* calcite-type AlBO3 (R-3c): G₀W₀@r2SCAN theoretical minimum direct gap minus fundamental gap from G0W0, excluding exciton binding 0.13 eV
* rhombohedral CsSnCl₃ (R3m): G₀W₀@r2SCAN theoretical minimum direct gap minus fundamental gap from G0W0, excluding exciton binding 0.00 eV
* orthorhombic Rb₂SnO₃ (Cmcm): G₀W₀@r2SCAN theoretical minimum direct gap minus fundamental gap from G0W0, excluding exciton binding 0.00 eV
* monoclinic K₂SnGe₂O₇ (C2/c): G₀W₀@r2SCAN theoretical minimum direct gap minus fundamental gap from G0W0, excluding exciton binding 0.00 eV